Compound & Space group & Method & Remark & Result \\
\hline
SrBi$_2$TiO$_6$ & R3 & r²SCAN & elastically unstable & elastic constant (C15) -14.9 GPa \\
NaAgV$_2$O$_4$F$_4$ & P2/c & r²SCAN & - & elastic constant (C11) 87.2 GPa; elastic constant (C12) 44.6 GPa; elastic constant (C13) 51.3 GPa; elastic constant (C22) 70.9 GPa; elastic constant (C23) 42.0 GPa; elastic constant (C33) 135 GPa \\
Nd$_3$SbO$_7$ & Cmcm & r²SCAN & - & elastic constant (C44) 67.9 GPa; elastic constant (C55) 104 GPa; elastic constant (C66) 79.3 GPa \\
CaCu$_5$In & R-3m & r²SCAN & - & elastic constant (C11) 142 GPa; elastic constant (C12) 80.5 GPa; elastic constant (C13) 65.1 GPa; elastic constant (C33) 175 GPa; elastic constant (C44) 34.8 GPa; elastic constant (C14) -2.7 GPa \\
CaLaMgNbO6 & Cm & r²SCAN & - & elastic constant (C46) -0.6 GPa \\
Ir1 Mg2 O6 Zn1 & R3, rhombohedral & r²SCAN & - & elastic constant (C15) 7.1 GPa \\
Ge$_5$F$_{12}$ & P2$_1$/c & r2SCAN+rVV10 & - & elastic constant (C46) -0.2 GPa \\
half-Heusler HfIrAs & - & r²SCAN & - & elastic constant (C11) 245 GPa; elastic constant (C12) 140 GPa; elastic constant (C44) 76.3 GPa \\
MnAu$_3$ & Pmmn & r²SCAN & - & elastic constant (C11) 196 GPa; elastic constant (C12) 106 GPa; elastic constant (C13) 106 GPa; elastic constant (C22) 170 GPa; elastic constant (C23) 122 GPa; elastic constant (C33) 193 GPa \\
W$_2$CoIr & P4/mmm & r²SCAN & - & elastic constant (C11) 409 GPa; elastic constant (C12) 253 GPa; elastic constant (C13) 209 GPa; elastic constant (C33) 517 GPa; elastic constant (C44) 202 GPa; elastic constant (C66) 247 GPa \\
MgIn4Sn4 & I4/mmm & r²SCAN & elastically unstable & elastic constant (C11) 33.5 GPa; elastic constant (C12) 54.0 GPa; elastic constant (C13) 36.9 GPa; elastic constant (C33) 47.2 GPa; elastic constant (C44) -3.0 GPa; elastic constant (C66) 0.9 GPa \\
Sr$_4$LaIn$_5$ & P4/mmm & r²SCAN & - & elastic constant (C11) 47.7 GPa; elastic constant (C12) 27.3 GPa; elastic constant (C13) 26.7 GPa; elastic constant (C33) 47.6 GPa; elastic constant (C44) 32.3 GPa; elastic constant (C66) 34.0 GPa \\
Mg$_8$AgZn$_2$ & C2/m & r²SCAN & - & elastic constant (C46) 0.7 GPa \\
Hf$_2$ZrPd$_3$ & P4/mmm & r²SCAN & - & elastic constant (C11) 172 GPa; elastic constant (C12) 134 GPa; elastic constant (C13) 113 GPa; elastic constant (C33) 202 GPa; elastic constant (C44) 33.4 GPa; elastic constant (C66) 43.7 GPa \\
Mg3Ag4Ga2 & C2/m & r²SCAN & - & elastic constant (C11) 107 GPa; elastic constant (C12) 62.3 GPa; elastic constant (C13) 37.2 GPa; elastic constant (C22) 118 GPa; elastic constant (C23) 46.2 GPa; elastic constant (C33) 132 GPa \\
Ga$_2$Cr$_4$O$_9$ & P-3c1 & r2SCAN+U & - & elastic constant (C11) 393 GPa; elastic constant (C12) 165 GPa; elastic constant (C13) 161 GPa; elastic constant (C33) 359 GPa; elastic constant (C44) 131 GPa; elastic constant (C14) -0.2 GPa \\
Ag2PdAlF6 & P-1 & r²SCAN & - & elastic constant (C45) 5.2 GPa; elastic constant (C46) -11.3 GPa; elastic constant (C56) -3.7 GPa \\
KBa2ReN4 & P21 & r²SCAN & - & elastic constant (C11) 103 GPa; elastic constant (C12) 27.4 GPa; elastic constant (C13) 47.3 GPa; elastic constant (C22) 70.1 GPa; elastic constant (C23) 40.2 GPa; elastic constant (C33) 84.1 GPa \\
BaLa5Te6 & C2/m & r2SCAN+rVV10 & - & elastic constant (C44) 47.1 GPa; elastic constant (C55) 46.7 GPa; elastic constant (C66) 29.7 GPa; elastic constant (C15) -24.5 GPa; elastic constant (C25) 25.6 GPa; elastic constant (C35) 0.2 GPa \\
YScSbTe & R3m & r2SCAN+rVV10 & - & elastic constant (C11) 107 GPa; elastic constant (C12) 39.6 GPa; elastic constant (C13) 48.1 GPa; elastic constant (C33) 117 GPa; elastic constant (C44) 51.4 GPa; elastic constant (C14) -8.9 GPa \\
Y$_2$Zn$_5$Ge & Cmcm & r²SCAN & - & elastic constant (C44) 40.4 GPa; elastic constant (C55) 65.1 GPa; elastic constant (C66) 55.2 GPa \\
Y$_6$CuAg$_5$ & Immm & r²SCAN & - & elastic constant (C44) 33.9 GPa; elastic constant (C55) 25.6 GPa; elastic constant (C66) 33.9 GPa \\
La3Pt2Zn4 & C2/m & r²SCAN & - & elastic constant (C46) -0.5 GPa \\
MgV5O12 & P1 & r2SCAN+U & - & elastic constant (C11) 115 GPa; elastic constant (C12) 49.1 GPa; elastic constant (C13) 48.9 GPa; elastic constant (C22) 131 GPa; elastic constant (C23) 31.9 GPa; elastic constant (C33) 121 GPa \\
TiCl$_3$ & C2/c & r2SCAN+U+rVV10 & - & elastic constant (C44) 6.5 GPa; elastic constant (C55) 5.4 GPa; elastic constant (C66) 18.1 GPa; elastic constant (C15) 1.5 GPa; elastic constant (C25) -1.5 GPa; elastic constant (C35) 0.3 GPa \\
Sm$_3$Rh$_2$ & R-3 & r²SCAN & - & elastic constant (C11) 101 GPa; elastic constant (C12) 59.1 GPa; elastic constant (C13) 58.6 GPa; elastic constant (C33) 88.4 GPa; elastic constant (C44) 20.1 GPa; elastic constant (C14) -2.7 GPa \\
SnO & Pmn2$_1$ & r2SCAN+rVV10 & - & elastic constant (C44) 17.9 GPa; elastic constant (C55) 28.9 GPa; elastic constant (C66) 7.0 GPa \\
Ti$_8$Nb & I4/mmm & r²SCAN & - & elastic constant (C11) 176 GPa; elastic constant (C12) 67.3 GPa; elastic constant (C13) 111 GPa; elastic constant (C33) 131 GPa; elastic constant (C44) 64.6 GPa; elastic constant (C66) 13.2 GPa \\
BaSr$_2$Hf$_2$O$_7$ & I4/mmm & r²SCAN & - & elastic constant (C11) 299 GPa; elastic constant (C12) 63.5 GPa; elastic constant (C13) 78.8 GPa; elastic constant (C33) 268 GPa; elastic constant (C44) 74.0 GPa; elastic constant (C66) 77.5 GPa \\
Na$_4$Mg$_3$H$_{10}$ & I4/mmm & r²SCAN & - & elastic constant (C11) 71.5 GPa; elastic constant (C12) 17.1 GPa; elastic constant (C13) 20.0 GPa; elastic constant (C33) 68.2 GPa; elastic constant (C44) 30.7 GPa; elastic constant (C66) 30.6 GPa \\
Li$_2$ZrN$_2$ & P-3m1 & r²SCAN & - & elastic constant (C11) 372 GPa; elastic constant (C12) 69.6 GPa; elastic constant (C13) 57.3 GPa; elastic constant (C33) 216 GPa; elastic constant (C44) 110 GPa; elastic constant (C14) -21.7 GPa \\
AgC$_2$S$_2$O$_6$F$_6$ & P-1 & r2SCAN+rVV10 & - & elastic constant (C44) 9.1 GPa; elastic constant (C55) 3.2 GPa; elastic constant (C66) 7.9 GPa; elastic constant (C14) -0.8 GPa; elastic constant (C15) 0.8 GPa; elastic constant (C16) 1.0 GPa \\